crystal  space group  case  method  result
Se1 Te2  P2₁2₁2, #18  temperature: 300, bands: hse06, carriers: holes, doping: 19  AMSET without the carriers' screening of phonons (r2SCAN's bands fitted to HSE06's, with spin-orbit coupling)  Seebeck coefficient with 10¹⁹ holes per cm³ at 300 K by AMSET 393 μV/K; peak power factor with holes at 300 K by AMSET 9.5 μW/(cm K²); peak power factor with holes at 300 K by AMSET along the best axis 17.9 μW/(cm K²); ratio of the best axis's peak power factor with holes at 300 K by AMSET to the worst axis's at that doping 4.2; peak figure of merit with holes at 300 K for an assumed lattice 0.22
wurtzite BAs  P6₃mc, #186  temperature: 300, carriers: holes, doping: 19  AMSET in r2SCAN with spin-orbit coupling  Seebeck coefficient with 10¹⁹ holes per cm³ at 300 K by AMSET 230 μV/K
Bi4 Cu3 La3  I4̄3d, #220  temperature: 300, bands: hse06, carriers: holes, doping: 19  AMSET without the carriers' screening of phonons (r2SCAN's bands fitted to HSE06's, with spin-orbit coupling)  Seebeck coefficient with 10¹⁹ holes per cm³ at 300 K by AMSET 327 μV/K; peak power factor with holes at 300 K by AMSET 68.7 μW/(cm K²); peak power factor with holes at 300 K by AMSET along the best axis 68.7 μW/(cm K²); ratio of the best axis's peak power factor with holes at 300 K by AMSET to the worst axis's at that doping 1.0; peak figure of merit with holes at 300 K for an assumed lattice 1.00
CdAs4  P41212  temperature: 300, bands: hse06, carriers: holes, doping: 19  AMSET without the carriers' screening of phonons (r2SCAN's bands fitted to HSE06's, with spin-orbit coupling)  Seebeck coefficient with 10¹⁹ holes per cm³ at 300 K by AMSET 291 μV/K; peak power factor with holes at 300 K by AMSET 14.9 μW/(cm K²); peak power factor with holes at 300 K by AMSET along the best axis 19.0 μW/(cm K²); ratio of the best axis's peak power factor with holes at 300 K by AMSET to the worst axis's at that doping 1.5; peak figure of merit with holes at 300 K for an assumed lattice 0.23
Ag3 Cu1 Si2 Te6  P1, #1  temperature: 300, bands: hse06, carriers: holes, doping: 19  AMSET without the carriers' screening of phonons (r2SCAN's bands fitted to HSE06's, with spin-orbit coupling)  Seebeck coefficient with 10¹⁹ holes per cm³ at 300 K by AMSET 202 μV/K; peak power factor with holes at 300 K by AMSET 9.0 μW/(cm K²); peak power factor with holes at 300 K by AMSET along the best axis 15.2 μW/(cm K²); ratio of the best axis's peak power factor with holes at 300 K by AMSET to the worst axis's at that doping 3.6; peak figure of merit with holes at 300 K for an assumed lattice 0.23
As1 Cd1 P1  Pna2₁, #33  temperature: 300, bands: hse06, carriers: holes, doping: 19  AMSET without the carriers' screening of phonons (r2SCAN's bands fitted to HSE06's, with spin-orbit coupling)  Seebeck coefficient with 10¹⁹ holes per cm³ at 300 K by AMSET 334 μV/K; peak power factor with holes at 300 K by AMSET 25.7 μW/(cm K²); peak power factor with holes at 300 K by AMSET along the best axis 28.9 μW/(cm K²); ratio of the best axis's peak power factor with holes at 300 K by AMSET to the worst axis's at that doping 1.4; peak figure of merit with holes at 300 K for an assumed lattice 0.57
Au1 Ba1 Sb1 Sr1  P4/nmm, #129  temperature: 300, bands: hse06, carriers: holes, doping: 19  AMSET without the carriers' screening of phonons (r2SCAN's bands fitted to HSE06's, with spin-orbit coupling)  Seebeck coefficient with 10¹⁹ holes per cm³ at 300 K by AMSET 337 μV/K
α-GeTe  R3m  -  AMSET without the carriers' screening of phonons (r2SCAN's bands fitted to HSE06's, with spin-orbit coupling)  Seebeck coefficient with 10¹⁹ holes per cm³ at 300 K by AMSET 249 μV/K; rate at which polar phonons scatter holes in the pure crystal at 300 K 14.9 per ps
Ga2 Ge1 Mg1 N4  I4̄2m, #121  temperature: 300, bands: hse06, carriers: holes, doping: 19  AMSET (r2SCAN's bands fitted to HSE06's, with spin-orbit coupling)  Seebeck coefficient with 10¹⁹ holes per cm³ at 300 K by AMSET 391 μV/K; peak power factor with holes at 300 K by AMSET 36.4 μW/(cm K²); peak power factor with holes at 300 K by AMSET along the best axis 37.1 μW/(cm K²); ratio of the best axis's peak power factor with holes at 300 K by AMSET to the worst axis's at that doping 1.0; peak figure of merit with holes at 300 K for an assumed lattice 0.58
Ag3Au3Nb2Te8  R3m  temperature: 300, bands: hse06, carriers: holes, doping: 19  AMSET without the carriers' screening of phonons (r2SCAN's bands fitted to HSE06's, with spin-orbit coupling)  Seebeck coefficient with 10¹⁹ holes per cm³ at 300 K by AMSET 267 μV/K; peak power factor with holes at 300 K by AMSET 15.6 μW/(cm K²); peak power factor with holes at 300 K by AMSET along the best axis 15.7 μW/(cm K²); ratio of the best axis's peak power factor with holes at 300 K by AMSET to the worst axis's at that doping 1.0; peak figure of merit with holes at 300 K for an assumed lattice 0.37
Au1 Ca1 Sb1 Sr1  P4/nmm, #129  temperature: 300, bands: hse06, carriers: holes, doping: 19  AMSET without the carriers' screening of phonons (r2SCAN's bands fitted to HSE06's, with spin-orbit coupling)  Seebeck coefficient with 10¹⁹ holes per cm³ at 300 K by AMSET 294 μV/K
wurtzite GaP  P63mc  temperature: 300, bands: hse06, carriers: holes, doping: 19  AMSET (r2SCAN's bands fitted to HSE06's, with spin-orbit coupling)  Seebeck coefficient with 10¹⁹ holes per cm³ at 300 K by AMSET 285 μV/K; peak power factor with holes at 300 K by AMSET 25.8 μW/(cm K²); peak power factor with holes at 300 K by AMSET along the best axis 27.4 μW/(cm K²); ratio of the best axis's peak power factor with holes at 300 K by AMSET to the worst axis's at that doping 1.2; peak figure of merit with holes at 300 K for an assumed lattice 0.47
Ag1 Sc1 Se2  Fd3̄m, #227  temperature: 300, bands: hse06, carriers: holes, doping: 19  AMSET without the carriers' screening of phonons (r2SCAN's bands fitted to HSE06's, with spin-orbit coupling)  Seebeck coefficient with 10¹⁹ holes per cm³ at 300 K by AMSET 343 μV/K; peak power factor with holes at 300 K by AMSET 15.6 μW/(cm K²); peak power factor with holes at 300 K by AMSET along the best axis 15.6 μW/(cm K²); ratio of the best axis's peak power factor with holes at 300 K by AMSET to the worst axis's at that doping 1.0; peak figure of merit with holes at 300 K for an assumed lattice 0.30
RuInGa2  Pmn21  temperature: 300, bands: hse06, carriers: holes, doping: 19  AMSET without the carriers' screening of phonons (r2SCAN's bands fitted to HSE06's, with spin-orbit coupling)  Seebeck coefficient with 10¹⁹ holes per cm³ at 300 K by AMSET 267 μV/K; peak power factor with holes at 300 K by AMSET 22.1 μW/(cm K²); peak power factor with holes at 300 K by AMSET along the best axis 31.9 μW/(cm K²); ratio of the best axis's peak power factor with holes at 300 K by AMSET to the worst axis's at that doping 2.3; peak figure of merit with holes at 300 K for an assumed lattice 0.49
Ag1 As1 Ba2 Te1  P6₃/mmc, #194  temperature: 300, bands: hse06, carriers: holes, doping: 19  AMSET without the carriers' screening of phonons (r2SCAN's bands fitted to HSE06's, with spin-orbit coupling)  Seebeck coefficient with 10¹⁹ holes per cm³ at 300 K by AMSET 138 μV/K; peak power factor with holes at 300 K by AMSET 1.9 μW/(cm K²); peak power factor with holes at 300 K by AMSET along the best axis 2.6 μW/(cm K²); ratio of the best axis's peak power factor with holes at 300 K by AMSET to the worst axis's at that doping 5.9; peak figure of merit with holes at 300 K for an assumed lattice 0.05
Ag2 In1 Sc1 Te4  I4̄2m, #121  temperature: 300, bands: hse06, carriers: holes, doping: 19  AMSET without the carriers' screening of phonons (r2SCAN's bands fitted to HSE06's, with spin-orbit coupling)  Seebeck coefficient with 10¹⁹ holes per cm³ at 300 K by AMSET 399 μV/K; peak power factor with holes at 300 K by AMSET 10.6 μW/(cm K²); peak power factor with holes at 300 K by AMSET along the best axis 14.5 μW/(cm K²); ratio of the best axis's peak power factor with holes at 300 K by AMSET to the worst axis's at that doping 5.2; peak figure of merit with holes at 300 K for an assumed lattice 0.26
Se1 Te5  P2/c, #13  temperature: 300, bands: hse06, carriers: holes, doping: 19  AMSET without the carriers' screening of phonons (r2SCAN's bands fitted to HSE06's, with spin-orbit coupling)  Seebeck coefficient with 10¹⁹ holes per cm³ at 300 K by AMSET 411 μV/K
Cd1 Cu2 P8  P2₁/c, #14  temperature: 300, bands: hse06, carriers: holes, doping: 19  AMSET without the carriers' screening of phonons (r2SCAN's bands fitted to HSE06's, with spin-orbit coupling)  Seebeck coefficient with 10¹⁹ holes per cm³ at 300 K by AMSET 273 μV/K; peak power factor with holes at 300 K by AMSET 12.9 μW/(cm K²); peak power factor with holes at 300 K by AMSET along the best axis 17.9 μW/(cm K²); ratio of the best axis's peak power factor with holes at 300 K by AMSET to the worst axis's at that doping 2.2; peak figure of merit with holes at 300 K for an assumed lattice 0.26